First-principles data

Q: What does PET-OMAD-S (machine-learned potential) give for AlBN2 in P-4m2, tetragonal (+1% biaxial strain in the (001) plane)?
A: The mean lattice thermal conductivity at 300 K is 104.8 W/(m K), the lattice thermal conductivity across the c axis at 300 K is 121.5 W/(m K), the lattice thermal conductivity along the c axis at 300 K is 71.38 W/(m K) and the mean lattice thermal conductivity at 300 K with a single isotope of each element is 107.5 W/(m K).